Computed values

Ir2LaNbTa in F222, No. 22 by OFR2 → computed VBM–CBM gap 0.00 eV
AlCuIn4Te8 in P-42m, No. 111 by TPSS → computed VBM–CBM gap 0.49 eV
Al2CuNaO4 in R-3m, No. 166, 2/2 superlattice by DFT (PBEsol) → computed VBM–CBM gap 0.77 eV
Cr3Rb3S4Se2 in P1, No. 1 by HISS → computed VBM–CBM gap 2.54 eV
gallium(II) selenide (GaSe) in Fm-3m, No. 225 by r2SCAN+D3(BJ) → computed VBM–CBM gap 0.00 eV [expt.: GaSe (phase not stated): band gap = 2.0 eV (approximate value)]
CaAgSeCl in R-3m by r2SCAN+rVV10 → computed VBM–CBM gap 2.04 eV
Cd2SSe4Zn3 in R3m, No. 160, (11-20) biaxial strain, ε = -4.5% by hybrid DFT (HSE06) → computed VBM–CBM gap 1.82 eV
Ba2Pt2Zn in Immm, No. 71 by HSE03 → computed VBM–CBM gap 0.00 eV